[hybrid DFT (HSE06)] alpha-LaSc₃(BO₃)₄: calculated smallest valence-to-conduction band separation at the same k-point = 6.52 eV, bandgap calculated with spin–orbit coupling (SOC) = 6.42 eV
[hybrid DFT (HSE06)] C₁₇H₁₅ClO₅ (P1̄): calculated smallest valence-to-conduction band separation at the same k-point = 3.25 eV, bandgap calculated with spin–orbit coupling (SOC) = 3.25 eV
[hybrid DFT (HSE06)] AuAlS2 (Cmme): calculated smallest valence-to-conduction band separation at the same k-point = 3.10 eV, bandgap calculated with spin–orbit coupling (SOC) = 2.93 eV, calculated smallest same-k valence-to-conduction gap with SOC = 3.00 eV
[GW (G0W0 from r²SCAN)] Sr₂InNbO₆ (P2₁/c): calculated smallest valence-to-conduction band separation at the same k-point = 5.88 eV, QP weight at the VBM = 0.76, renormalisation factor Z at the conduction-band minimum = 0.80, bandgap calculated with spin–orbit coupling (SOC) = 5.75 eV, calculated smallest same-k valence-to-conduction gap with SOC = 5.87 eV
[hybrid DFT (HSE06)] Zr₂ON₂ (P1): calculated smallest valence-to-conduction band separation at the same k-point = 2.94 eV, bandgap calculated with spin–orbit coupling (SOC) = 2.85 eV
[hybrid DFT (HSE06)] Cs2KCrF6 (Fm-3m): calculated smallest valence-to-conduction band separation at the same k-point = 5.95 eV
[hybrid DFT (HSE06)] Na2CrF5 (C2/c): calculated smallest valence-to-conduction band separation at the same k-point = 4.94 eV
[hybrid DFT (HSE06)] SrAg2TiS4 (I222): calculated smallest valence-to-conduction band separation at the same k-point = 1.02 eV, bandgap calculated with spin–orbit coupling (SOC) = 1.02 eV
[hybrid DFT (HSE06)] PuOCl2 (Immm): calculated smallest valence-to-conduction band separation at the same k-point = 3.03 eV
[hybrid DFT (HSE06)] RaMnO3 (P63/mmc): calculated smallest valence-to-conduction band separation at the same k-point = 3.95 eV, bandgap calculated with spin–orbit coupling (SOC) = 3.95 eV
[r²SCAN+rVV10] ordered Rb₀.₅Li₀.₅TlCl₄ (R32): calculated smallest valence-to-conduction band separation at the same k-point = 2.59 eV, bandgap calculated with spin–orbit coupling (SOC) = 2.52 eV
[hybrid DFT (HSE06)] HfZr₂Se₆ (P3̄1m): calculated smallest valence-to-conduction band separation at the same k-point = 1.87 eV, bandgap calculated with spin–orbit coupling (SOC) = 0.86 eV, calculated smallest same-k valence-to-conduction gap with SOC = 1.74 eV
[hybrid DFT (HSE06)] AuV₂O₆ (P1̄): calculated smallest valence-to-conduction band separation at the same k-point = 1.67 eV, bandgap calculated with spin–orbit coupling (SOC) = 1.55 eV
[hybrid DFT (HSE06)] LiSb3O4I2 (Amm2): calculated smallest valence-to-conduction band separation at the same k-point = 2.74 eV, bandgap calculated with spin–orbit coupling (SOC) = 1.90 eV, calculated smallest same-k valence-to-conduction gap with SOC = 2.31 eV
[hybrid DFT (HSE06)] Lu₂PoO₂ (I4/mmm): calculated smallest valence-to-conduction band separation at the same k-point = 2.18 eV, bandgap calculated with spin–orbit coupling (SOC) = 0.67 eV, calculated smallest same-k valence-to-conduction gap with SOC = 1.39 eV
[r²SCAN+rVV10] K2ReCl4F2 (I4/mmm): calculated smallest valence-to-conduction band separation at the same k-point = 1.62 eV, bandgap calculated with spin–orbit coupling (SOC) = 1.48 eV
[hybrid DFT (HSE06)] K₂MgU₂Se₆ (C2/m): calculated smallest valence-to-conduction band separation at the same k-point = 2.04 eV
[hybrid DFT (HSE06)] K₂LiVBr₆ (C2/m): calculated smallest valence-to-conduction band separation at the same k-point = 2.76 eV
[hybrid DFT (HSE06)] KAuH₃ (I4/mmm): calculated smallest valence-to-conduction band separation at the same k-point = 2.50 eV, bandgap calculated with spin–orbit coupling (SOC) = 2.44 eV, calculated smallest same-k valence-to-conduction gap with SOC = 2.46 eV
[r²SCAN+rVV10] Cs7Fe4Te8 (Cc): calculated smallest valence-to-conduction band separation at the same k-point = 0.87 eV, bandgap calculated with spin–orbit coupling (SOC) = 0.78 eV
[hybrid DFT (HSE06)] C13H12O5 (P21): calculated smallest valence-to-conduction band separation at the same k-point = 4.29 eV, bandgap calculated with spin–orbit coupling (SOC) = 4.29 eV
[DFT (r2SCAN)] Ba2Cu(BO3)2 (C2/m): calculated smallest valence-to-conduction band separation at the same k-point = 1.79 eV
[GW (G0W0 from r²SCAN)] ordered MgSe₀.₂S₀.₈ (I4/mmm): calculated smallest valence-to-conduction band separation at the same k-point = 4.63 eV, QP weight at the VBM = 0.79, renormalisation factor Z at the conduction-band minimum = 0.83, bandgap calculated with spin–orbit coupling (SOC) = 4.39 eV, calculated smallest same-k valence-to-conduction gap with SOC = 4.54 eV
[hybrid DFT (HSE06)] CsTlSc2S4 (P-6m2): calculated smallest valence-to-conduction band separation at the same k-point = 3.00 eV, bandgap calculated with spin–orbit coupling (SOC) = 1.97 eV, calculated smallest same-k valence-to-conduction gap with SOC = 2.98 eV